DFT results

At the DFT (r2SCAN) level, hexagonal CuNi (P6$_{3}$/mmc, hexagonal) shows an optical absorption per unit volume of a small spherical particle in water between 400 and 700 nm of 17 μm²/μm³ and an optical absorption per unit volume of a small spherical particle in water between 700 and 1350 nm of 4.3 μm²/μm³.

At the DFT (r2SCAN) level, orthorhombic NiTaB (Cmcm, orthorhombic) shows an optical absorption per unit volume of a small spherical particle in water between 400 and 700 nm of 11 μm²/μm³ and an optical absorption per unit volume of a small spherical particle in water between 700 and 1350 nm of 3.8 μm²/μm³.

According to DFT (r2SCAN), tetragonal Al$_{2}$AuTi$_{2}$ (P4/mbm, tetragonal) has an optical absorption per unit volume of a small spherical particle in water between 400 and 700 nm of 14 μm²/μm³ and an optical absorption per unit volume of a small spherical particle in water between 700 and 1350 nm of 4.5 μm²/μm³.

According to DFT (r2SCAN), Zr2Pd9Ga (P4/mmm) has an optical absorption per unit volume of a small spherical particle in water between 400 and 700 nm of 9.3 μm²/μm³ and an optical absorption per unit volume of a small spherical particle in water between 700 and 1350 nm of 2.3 μm²/μm³.

At the DFT (r2SCAN) level, orthorhombic Zn$_{10}$Pd$_{2}$Ca (Fmmm, orthorhombic) shows an optical absorption per unit volume of a small spherical particle in water between 400 and 700 nm of 18 μm²/μm³ and an optical absorption per unit volume of a small spherical particle in water between 700 and 1350 nm of 2.2 μm²/μm³.

At the DFT (r2SCAN) level, Ca2TiIr4Ge3 (P-4m2) shows an optical absorption per unit volume of a small spherical particle in water between 400 and 700 nm of 13 μm²/μm³ and an optical absorption per unit volume of a small spherical particle in water between 700 and 1350 nm of 5.1 μm²/μm³.

According to DFT (r2SCAN), Hf4Ni2SbAs (Pm) has an optical absorption per unit volume of a small spherical particle in water between 400 and 700 nm of 14 μm²/μm³ and an optical absorption per unit volume of a small spherical particle in water between 700 and 1350 nm of 7.1 μm²/μm³.

According to DFT (r2SCAN), tetragonal Al$_{2}$Ni$_{9}$Nb (P4/mmm, tetragonal) has an optical absorption per unit volume of a small spherical particle in water between 400 and 700 nm of 12 μm²/μm³ and an optical absorption per unit volume of a small spherical particle in water between 700 and 1350 nm of 2.3 μm²/μm³.

According to DFT (r2SCAN), orthorhombic IrLaSb (Pnma, orthorhombic) has an optical absorption per unit volume of a small spherical particle in water between 400 and 700 nm of 14 μm²/μm³ and an optical absorption per unit volume of a small spherical particle in water between 700 and 1350 nm of 7.2 μm²/μm³.

According to r2SCAN+rVV10, LaPtSb (P63/mmc) has an optical absorption per unit volume of a small spherical particle in water between 400 and 700 nm of 13 μm²/μm³ and an optical absorption per unit volume of a small spherical particle in water between 700 and 1350 nm of 5.1 μm²/μm³.

According to DFT (r2SCAN), RhPtAgIn (F-43m) has an optical absorption per unit volume of a small spherical particle in water between 400 and 700 nm of 18 μm²/μm³ and an optical absorption per unit volume of a small spherical particle in water between 700 and 1350 nm of 5.5 μm²/μm³.

At the DFT (r2SCAN) level, monoclinic IrCa$_{3}$C$_{4}$ (C2/m, monoclinic) shows an optical absorption per unit volume of a small spherical particle in water between 400 and 700 nm of 12 μm²/μm³ and an optical absorption per unit volume of a small spherical particle in water between 700 and 1350 nm of 8.7 μm²/μm³.

According to r2SCAN+U, NiRhO4 (P2/m) has an optical absorption per unit volume of a small spherical particle in water between 400 and 700 nm of 25 μm²/μm³ and an optical absorption per unit volume of a small spherical particle in water between 700 and 1350 nm of 7.8 μm²/μm³.

At the DFT (r2SCAN) level, tetragonal Ni$_{2}$Ti$_{2}$Zr (P4/mbm, tetragonal) shows an optical absorption per unit volume of a small spherical particle in water between 400 and 700 nm of 13 μm²/μm³ and an optical absorption per unit volume of a small spherical particle in water between 700 and 1350 nm of 4.0 μm²/μm³.

According to DFT (r2SCAN), orthorhombic AlAuEr (Pnma, orthorhombic) has an optical absorption per unit volume of a small spherical particle in water between 400 and 700 nm of 21 μm²/μm³ and an optical absorption per unit volume of a small spherical particle in water between 700 and 1350 nm of 5.7 μm²/μm³.

At the DFT (r2SCAN) level, tetragonal AgPd$_{3}$La$_{2}$Ge$_{4}$ (P$\bar{4}$m2, tetragonal) shows an optical absorption per unit volume of a small spherical particle in water between 400 and 700 nm of 23 μm²/μm³ and an optical absorption per unit volume of a small spherical particle in water between 700 and 1350 nm of 7.0 μm²/μm³.